First-principles data

alpha-Al2O3 in R-3c, Ga on Al's site next to Zn on Al's site, charge 0, spin 1/2, about C1 symmetry, nucleus: O with 3 Al at 1.88 to 2.02 Å, with the most spin / HSE06 (remark: HSE06, which gave the structure, may spread the hole too far) / ¹⁷O A-tensor eigenvalue of smallest magnitude: 54.5 MHz / principal component of A(¹⁷O) with the second-largest magnitude: 54.7 MHz / largest-magnitude principal value of the ¹⁷O hyperfine tensor: -243 MHz / core-polarization contribution to the ¹⁷O isotropic hyperfine coupling constant: 83.6 MHz
cobalt in P6₃/mmc, No. 194, tensile loading in the [0001] direction, uniaxial stress state / r2SCAN (remark: past the first instability in PBEsol) / true axial stress σ_t under 12.5% tensile strain: 27.9 GPa / true axial stress σ_t under 15% tensile strain: 30.4 GPa / true axial stress σ_t under 17.5% tensile strain: 32.1 GPa / true axial stress σ_t under 18.8% tensile strain: 32.9 GPa / true axial stress σ_t under 19.4% tensile strain: 33.4 GPa / true axial stress σ_t under 20% tensile strain: 33.9 GPa
amorphous Ga-Zn oxide (Ga:Zn = 2:1), O atom (bonded to 3 Ga; 3.63 Å from the defect) at interstitial H (charge +1; as a hydroxyl; nearest metals Ga at 2.4 Å, Ga at 2.5 Å, Zn at 2.5 Å, Ga at 2.6 Å and Ga at 3.4 Å) / LAK on r²SCAN geometries (remark: such values missed their lab check; a learned potential made the glass; includes a lasting rearrangement of the glass) / C_Q (e²qQ/h) of ¹⁷O: 5.38 MHz
otherwise H-covered Ge(001)-2×1, band of the antisymmetric stretch of H bonded to B and Ge (mixed with the symmetric stretch of H bonded to B and Ge; one mode per cell) at the reacting site after the step B2H6(g) → BH3* + BH3(g) (at the two atoms of one dimer (bare Ge and bare Ge)), 2.6 nm² cell / rev-vdW-DF2 (remark: the product may have lower forms) / harmonic normal-mode frequency: 1565 cm-1
R3m InGaZnO₄ with 11.1% of the Zn atoms replaced by V (1.4×10²¹ cm⁻³), periodically doped crystal, Ga and Zn segregated by layer, neutral dopants, cell held at the pristine r2SCAN size and shape, no spin-orbit interaction / LAK on r²SCAN geometries (remark: not checked against measurements) / impurity scattering potential for electrons (rms matrix element times cell volume) at q = 0.73 Å⁻¹ and 1.51 eV from the conduction band edge: 24 eV Å³
SiClF(ads) → SiF(ads) + Cl(ads) on clean Si-terminated ZrSi₂(021), axes c < a < b / rev-vdW-DF2 (remark: not checked against measurements) / ΔE_rxn (species adsorbed separately): -0.76 eV
vitreous MgSiO₃, one triplet O2 molecule, at one cell's bottleneck, in a ring of 2 Mg, 4 Si and 6 O atoms, centred 1.97 Å from the nearest atom of the undisturbed glass, closest contact O to O 2.25 Å / r²SCAN+rVV10 (remark: not checked against measurements; a learned potential made the glass; bonds of the glass change; the search can miss sites where the gas takes an electron or reacts; a lower path may be missing) / permeation barrier (highest point on the lowest-barrier path through the glass, relative to the free gas): 2.62 eV / E_TS − E_min for diffusion (TS: highest point of the easiest path through the glass, min: lowest-energy site): 2.33 eV / ZPE correction to the permeation barrier: 0.06 eV
densified a-SiO₂, one HF molecule, at one cell's bottleneck, in a ring of 9 Si and 9 O atoms, centred 1.9 Å from the nearest atom of the undisturbed glass, closest contact H to O 1.55 Å / transition-state theory on r²SCAN+rVV10 (remark: not checked against measurements; the glass is a bond-switching model; a lower path may be missing; uncertain by an order of magnitude or more; a real film may be far more permeable) / decadic logarithm of the gas permeability coefficient in mol·m⁻¹·s⁻¹·Pa⁻¹ for that cell at infinite dilution and 200 °C: -21.6 / decadic logarithm of the gas permeability coefficient in mol·m⁻¹·s⁻¹·Pa⁻¹ for that cell at infinite dilution and 400 °C: -19.8 / decadic logarithm of the gas permeability coefficient in mol·m⁻¹·s⁻¹·Pa⁻¹ for that cell at infinite dilution and 900 °C: -17.8
2H-aluminum nitride, oxygen in an interstitial position, spin magnetic moments of 1 and 0 μB in charge states +1 and 0, respectively / HISS (remark: the same atoms are lower as another defect; this method missed its lab check) / donor level (+1/0) above E_v: 1.54 eV / donor level (+1/0) below E_c: 5.07 eV
a-InGaZnO₄ cooled at a rate of 3 × 10¹² K/s, Ga atom (bonded to 4 O; 3.86 Å from the defect) at an O vacancy with one H 3.7 Å away (charge -1; as H on metal; the missing O was bonded to 1 In, 1 Ga and 2 Zn; the metals nearest to the vacant site are Ga at 1.2 Å, Ga at 1.7 Å, Ga at 2.8 Å, Zn at 3.0 Å and In at 3.3 Å) / LAK on r²SCAN geometries (remark: such values missed their lab check; a learned potential made the glass; it may ionize in a larger cell; metals trap two of the electrons, and in HSE06 such forms are almost never as stable as charge +1; the sign means little, as η is near 1) / ⁷¹Ga quadrupolar coupling constant C_Q: -10.8 MHz
amorphous oxide of In and Ga in the atomic ratio 1:1, O atom (of a hydroxyl; neighbours Ga at 1.87 Å (which has 4 O), In at 2.16 Å (5 O); H at 0.996 Å; 1.0 Å from the defect) at interstitial H (charge +1; as a hydroxyl; nearest metals Ga at 2.3 Å, Ga at 2.5 Å, In at 2.7 Å, In at 2.8 Å and Ga at 3.3 Å), 1 eV line broadening, absolute energy scale set by the measured peak of ZnO / r²SCAN with half a core hole (remark: not checked against measurements; a learned potential made the glass; includes a lasting rearrangement of the glass) / X-ray absorption cross section at the single peak of the oxygen K edge: 1.47 Mb
non-crystalline SiBCN with 8 atom % H (represented by Si₂₈B₂₄N₅₄C₈H₁₀), reaction Si-C + CH3OH → Si-OCH3 + H-C of one molecule with one Si-C bond, representative scissile bond of 1.9 Å, attacked Si center bearing 2 N and 2 C, departing C bearing 2 B and 2 Si, angled 95°, 115° and 130° from that bond / transition-state theory on r²SCAN+rVV10 (remark: not checked against measurements; the glass is a bond-switching model; other bonds change too; includes the molecule's move from another atom, where it may react more easily; the attacked bond doesn't fully break; no tunnelling or back reaction) / log10 of the attempt frequency in s⁻¹ at 25 °C, including the zero-point energy factor: 13.1 / log10 of the attempt frequency in s⁻¹ at 400 °C, including the zero-point energy factor: 12.2 / log10 of the attempt frequency in s⁻¹ at 900 °C, including the zero-point energy factor: 11.9
perovskite NdAlO3, stress-free, space group R-3c / HSE06 on r²SCAN+rVV10 geometries (remark: not checked against measurements; 4f levels left out) / calculated bandgap: 5.61 eV
freestanding 1T-HfSe₂ monolayer with one Pd adatom / r²SCAN+rVV10 (remark: depends on the cell's size; the carrier is lower when delocalised; such values missed their lab check) / donor level (+1/0) above E_v: -0.45 eV / donor level (+1/0) below E_c: 1.41 eV / absolute (+1/0) transition level (vacuum level = 0): -6.35 eV
wurtzite gallium nitride in P6₃mc, No. 186, oxygen-lithium pair (O(N)–Li(Ga)), spin magnetic moments of 2 and 1 μB in charge states +1 and 0, respectively / r2SCAN (remark: one charge would lose its carrier to a band; such values missed their lab check) / 1D effective phonon energy ħΩ, charge +1, +1/0 CCD: 23 meV / E_rel (q = 0, from the q = +1 geometry): 0.26 eV / dimensionless Huang–Rhys coupling constant S for the defect relaxing in charge state 0 from its charge +1 geometry: 4.9 / 1D effective phonon energy ħΩ, charge 0, +1/0 CCD: 36 meV
a-InGaZnO (In:Ga:Zn = 1:3:6), O atom (bonded to 4 Zn; 3.92 Å from the defect) at interstitial H (charge +1; as a hydroxyl; nearest metals Ga at 2.2 Å, Zn at 2.3 Å, Zn at 2.3 Å, Zn at 2.7 Å and Zn at 2.8 Å) / r2SCAN (remark: such values missed their lab check; a learned potential made the glass; includes a lasting rearrangement of the glass) / C_Q (e²qQ/h) of ¹⁷O: -2.96 MHz / η (EFG): 0.86